compound & symmetry & functional & result \\
\hline
Rb3B12H12Cl & R-3m & r2SCAN & mh* (ab plane) 4.2 m0; effective hole mass along the crystallographic c axis 6.3 m0 \\
Cs2AmO2Cl4 & C2/m & r2SCAN+rVV10 & hole effective mass along a direction 28° from [101] 1.7 m0; mh* along b 3.0 m0; hole effective mass along a direction 10° from [10−1] 4.9 m0 \\
CaNaGeBr5 & C2/c & r2SCAN+rVV10 & mh* (9° from a*) 0.46 m0; hole effective mass mh* at 9° from [001] 3.6 m0; mh* along b 9.5 m0 \\
WCoZn2O6 & R3 & r2SCAN+U & mh* (ab plane) 3.0 m0; effective hole mass along the crystallographic c axis 7.8 m0 \\
NpO3F2 & C2/m & r2SCAN+rVV10 & mh* along b 6.5 m0 \\
Li4Ca3Sn2N6 & C2/m & r2SCAN & hole effective mass along a direction 11° from [101] 0.41 m0; hole effective mass along a direction 15° from [10−1] 2.9 m0; mh* along b 7.2 m0 \\
CaBi2O4 & C2/c & r2SCAN & hole effective mass mh* at 9° from [001] 4.5 m0; mh* (9° from a*) 8.3 m0; mh* along b 10 m0 \\
PdAsO4 & C2/c & r2SCAN & hole effective mass along a direction 6° from [10−1] 2.1 m0; hole effective mass along a direction 7° from [101] 7.3 m0; mh* along b 10 m0 \\
RbAg3Br4 & I-42m & r2SCAN+rVV10 & mh* (ab plane) 0.71 m0; effective hole mass along the crystallographic c axis 5.7 m0 \\
CoAgPO4 & I-4 & r2SCAN+U & mh* (ab plane) 2.7 m0; effective hole mass along the crystallographic c axis 5.0 m0 \\
NaFe2Mo3O12 & P-1 & r2SCAN+U & mh* along b 35 m0 \\
MnSr2F6 & P42/mnm & r2SCAN+U & mh* (ab plane) 9.5 m0 \\
RbLiY2Se4 & Cmcm & r2SCAN+rVV10 & effective hole mass along the crystallographic c axis 0.66 m0; a-axis hole effective mass 1.2 m0; mh* along b 2.1 m0 \\
MgAgKS2 & P2/c & r2SCAN+rVV10 & hole effective mass mh* at 3° from [001] 0.34 m0; mh* along b 1.0 m0; mh* (3° from a*) 5.1 m0 \\
Mn2Ge3O8 & C2/m & r2SCAN+U & mh* along b 1.6 m0; a-axis hole effective mass 2.5 m0 \\
CuGdO2 & P63/mmc & r2SCAN & mh* (ab plane) 4.4 m0; effective hole mass along the crystallographic c axis 9.9 m0 \\
Bi2InRb3 & Ibam & r2SCAN+rVV10 & effective hole mass along the crystallographic c axis 1.1 m0; a-axis hole effective mass 1.5 m0; mh* along b 6.6 m0 \\
yttrium oxide carbodiimide & P-3m1 & r2SCAN & mh* (ab plane) 3.0 m0; effective hole mass along the crystallographic c axis 3.5 m0 \\
CsNaSnBr6 & P312 & r2SCAN+rVV10 & mh* (ab plane) 15 m0; effective hole mass along the crystallographic c axis 25 m0 \\
C10H32CoN6O16S2 & P-1 & r2SCAN+U+rVV10 & hole mass 2° off the a-axis 15 m0 \\
Ga2CoLa3O9 & P-3m1 & r2SCAN+U & mh* (ab plane) 6.6 m0; effective hole mass along the crystallographic c axis 6.3 m0 \\
CdTl3Na3Cl8 & R-3m & r2SCAN+rVV10 & mh* (ab plane) 3.0 m0; effective hole mass along the crystallographic c axis 0.46 m0 \\
NpInI6 & C2 & r2SCAN+rVV10 & mh* (9° from c*) 12 m0; mh* along b 16 m0; hole mass 9° off the a-axis 32 m0 \\
FeLi4GeO6 & C2 & r2SCAN+U & mh* along b 1.8 m0; mh* (14° from c*) 2.5 m0; hole mass 14° off the a-axis 39 m0 \\